We ran mBEEF on TiSiSb (P4/nmm) and found that its E_f is -0.5 eV/atom. When In3AlSb3As (Cm) is calculated with HSE06, the E_f is -0.3 eV/atom. We ran LDA on CaZrSiGeO₇ (P1) (remark: doubtful: it includes the strain energy of another functional's geometry) and found that its E_f is -3.1 eV/atom. We ran HSE06 on Cd6Zn2Se5Te3 (P3m1) and found that its E_f is -0.7 eV/atom.